Task: estimate the r²SCAN result for AsSc2Te (space group No. 166).
Answer: net moment 0.00 μB/atom

Task: estimate the r²SCAN+rVV10 result for Na4AgCl5 (space group I4/m).
Answer: net moment 0.00 μB/atom

Task: estimate the HSE06 result for ClMoO4Sm (space group No. 12) (remark: 4f moments left out).
Answer: net moment 0.00 μB/atom

Task: estimate the r²SCAN result for RbLuZnSe3 (space group Cmcm).
Answer: net moment 0.00 μB/atom

Task: estimate the r²SCAN result for BaLa17O36Sc6 (space group No. 1) (remark: the magnetic order is undecided).
Answer: net moment 0.02 μB/atom

Q: What does HSE06 give for Cd2GeSe4 (space group No. 121)?
A: The net moment is 0.00 μB/atom.

Task: estimate the r²SCAN+rVV10 result for As2Ba2Ge (space group No. 14).
Answer: net moment 0.00 μB/atom

Q: What does r²SCAN+U+rVV10 give for Hf2O6W (space group No. 12)?
A: The net moment is 0.00 μB/atom.

Q: What does r²SCAN give for CuGa2AsSe2 (space group I-4m2)?
A: The net moment is 0.00 μB/atom.

Task: estimate the r²SCAN result for TiCo4Be3 (space group P4/mmm).
Answer: net moment 0.00 μB/atom

Task: estimate the r²SCAN+rVV10 result for Ca2RhZn3 (space group No. 166).
Answer: net moment 0.00 μB/atom

Q: What does vdW-DF-cx give for Nb2PdTe6 (space group C2/m)?
A: The net moment is 0.00 μB/atom.